Simulation summary

- VIrPt2 [P4/mmm, #123]: r²SCAN magnetic moment 0.23 μB per atom